First-principles data

Within PBE, MgLa4Co (F-43m) is found to have a magnetic moment of 0.00 μ_B/atom.

Ba2SnTiO6 (Fm-3m) was studied in GW (G₀W₀@PBEsol), where its calculated minimum direct energy gap equals 4.374 eV.

Within PBE, rhombohedral Na2Ba6BiSbO12 (R-3) is found to have a calculated minimum direct energy gap of 2.542 eV.

trigonal ScAl3N4 (P3m1) was studied in r2SCAN (remark: doubtful: it includes the strain energy of another functional's geometry), where its formation energy per atom equals -1.60 eV/atom.

hexagonal ZrMoS4 (P-6m2) was studied in GFN1-xTB (tight binding) (remark: doubtful: it relaxed to a cell whose proportions differ from the given one's by over 8%), where its single-crystal elastic constant C33 equals 76.65 GPa and its single-crystal elastic constant C44 equals 7.19 GPa.

enargite-type copper thiophosphate was studied in r2SCAN (remark: without LO-TO splitting), where its maximum zone-center phonon frequency (no LO-TO splitting) equals 497 cm^-1. Measurements on Cu3PS4 (Pmn21) find a highest zone-centre phonon of 539 cm⁻¹ (298 K, A' mode, IR and Raman).

Within PBE, ScAlN2 (C2/m) is found to have an electron effective mass of 0.57 m0.

B2 indium monotelluride was studied in r2SCAN, where its DOS within ~0.2 eV of E_F equals 0.583 states/eV per atom and its mean carrier speed at the Fermi energy equals 7.347 10⁵ m/s.

trigonal CdZnSe2 (P3m1) was studied in BLYP (remark: without LO-TO splitting), where its maximum zone-center phonon frequency (no LO-TO splitting) equals 204 cm^-1.

Within B3LYP, BAl3As4 (Pm) is found to have a calculated minimum direct energy gap of 1.796 eV.

Within r2SCAN, Zn2SiGeP4 (Pc) is found to have a volume per atom of 19.4 Å^3/atom.

Within LDA, Bi2FeAlO6 (R3) (+1.5% biaxial strain in the (0001) plane) (remark: doubtful) is found to have a directionally averaged hole effective mass (harmonic mean) of 4.696 m0.